First-principles data

1. Sr4La2Sb3O2 (space group I4/mmm, #139): r²SCAN+rVV10 calculated energy gap 0.00 eV